{"compound": "tetragonal Ba2TaGeO6", "space_group": "P4/mmm, No. 123", "system": "on the lattice of Ba2TaSnO6", "method": "LAK", "electronic density of states near the Fermi level (within about 0.2 eV) [states/eV per atom]": 0.080}